Calculations on Gd2InO2 [I4/mmm] with PET-OMat-S (machine-learned potential) yield a bulk modulus K of 43 GPa.
Calculations on rhombohedral Rh2Cu3 intermetallic [R-3m] with DFT-PBEsol yield a bulk modulus K of 210 GPa.
With DFT-PBEsol, we obtain for NbMnAl [P63/mmc] a bulk modulus K of 151 GPa.
With DFT-PBEsol, we obtain for orthorhombic Nb3W intermetallic [Immm] a bulk modulus K of 211 GPa.
With DFT-PBEsol, we obtain for MgZrCoIn [F-43m] (on the lattice of MgZrIrIn) a bulk modulus K of 89 GPa.
With DFT-PBEsol, we obtain for Li3NpS4 [C2/c] a bulk modulus K of 43 GPa.
With PET-OMAD-S (machine-learned potential), we obtain for tetragonal hafnium vanadium nitride HfV2N [P4/nmm] a bulk modulus K of 208 GPa.
With DFT-PBEsol, we obtain for tetragonal Cs2TeCl4Br2 [I4/mmm] a bulk modulus K of 11 GPa.
Calculations on hexagonal Sr2NiAg intermetallic [P63/mmc] with MACE-MPA-0 (machine-learned potential) yield a bulk modulus K of 22 GPa.
Calculations on orthorhombic lithium bismuth selenide Li3BiSe4 [Cmmm] with PET-OMAD-S (machine-learned potential) yield a bulk modulus K of 47 GPa.
With EAM (force field), we obtain for orthorhombic Pd3Ni5 intermetallic [Cmmm] a bulk modulus K of 147 GPa.
With DFT-PBEsol, we obtain for rhombohedral BaCu2Al intermetallic [R-3m] a bulk modulus K of 54 GPa.
Calculations on monoclinic KTlGe2H6 [Pm] with DFT-HSE06 yield a bulk modulus K of 9 GPa.
With r2SCAN+D3(BJ), we obtain for monoclinic vanadium rhenium sulfide V2ReS6 [Cm] (constrained to the Ta2ReS6 lattice) a bulk modulus K of 34 GPa.
Calculations on MoTlO4 [Cmmm] with MACE-MPA-0 (machine-learned potential) yield a bulk modulus K of 161 GPa.
Calculations on trigonal Cd4Sn2STe5 [P3m1] with DFT-PBEsol yield a bulk modulus K of 56 GPa.